Fe impurity in MoN [Pnma, #62] (rich limits set by the pure elements or spontaneous vacancies, ignoring other compounds) was studied in DFT-r2SCAN (remark: this method missed its lab check; the perfect host can distort, which makes this less sure; this route is in doubt), where its equilibrium activation energy for diffusion by the Mo vacancy mechanism, relative to its most stable site (Mo-rich limit) equals 3.25 eV and its activation energy for Mo-vacancy-mediated diffusion at equilibrium under N-rich conditions, referenced to the most stable site equals 2.22 eV.